crystal  space group  system  functional  bandgap of the input band structure (HSE06 with spin-orbit coupling, negative if the bands overlap) [eV]
MgCu₂GeTe₄  I4̄2m  temperature: 300, bands: hse06, doping: 19  r2SCAN's bands fitted to HSE06's (with spin-orbit coupling)  0.79
Li2PdO2  Immm  temperature: 600, bands: hse06, doping: 19  r2SCAN's bands fitted to HSE06's (with spin-orbit coupling)  3.29
Cs₂P₂S₆  Immm  temperature: 900, bands: hse06, doping: 19  r2SCAN's bands fitted to HSE06's (with spin-orbit coupling)  2.91
BeZnSi2P4  I-4  temperature: 600, bands: hse06, doping: 19  r2SCAN's bands fitted to HSE06's (with spin-orbit coupling)  1.95
MgSb₂Te₄  R3̄m  temperature: 900, bands: hse06, doping: 20  r2SCAN's bands fitted to HSE06's (with spin-orbit coupling)  0.30
SiTeS  P2₁/c  temperature: 600, bands: hse06, doping: 19  r2SCAN's bands fitted to HSE06's (with spin-orbit coupling)  2.76
AuK₅I₄  I4/mmm  temperature: 600, bands: hse06, doping: 19  r2SCAN's bands fitted to HSE06's (with spin-orbit coupling)  3.47
Zn4Se3S  I-42m  temperature: 600, bands: hse06, doping: 19  r2SCAN's bands fitted to HSE06's (with spin-orbit coupling)  2.56
AlCdSbTe  R3m  temperature: 600, bands: hse06, doping: 20  r2SCAN's bands fitted to HSE06's (with spin-orbit coupling)  1.52
AlInCdTe₄  I4̄  temperature: 900, bands: hse06, doping: 19  r2SCAN's bands fitted to HSE06's (with spin-orbit coupling)  1.74
ZnGeAsP  I2₁2₁2₁  temperature: 900, bands: hse06, doping: 19  r2SCAN's bands fitted to HSE06's (with spin-orbit coupling)  1.62
Zn2PbSiAs4  I-4  temperature: 900, bands: hse06, doping: 19  r2SCAN's bands fitted to HSE06's (with spin-orbit coupling)  0.59
BeCd₄Te₅  I4̄  temperature: 900, bands: hse06, doping: 19  r2SCAN's bands fitted to HSE06's (with spin-orbit coupling)  1.68
CuBaCl₃  P2₁/c  temperature: 900, bands: hse06, doping: 19  r2SCAN's bands fitted to HSE06's (with spin-orbit coupling)  4.46
Zn₂MgTe₃  Imm2  temperature: 900, bands: hse06, doping: 20  r2SCAN's bands fitted to HSE06's (with spin-orbit coupling)  2.27
cinnabar (HgS)  P3₂21  temperature: 600, bands: hse06, doping: 20  r2SCAN's bands fitted to HSE06's (with spin-orbit coupling)  2.11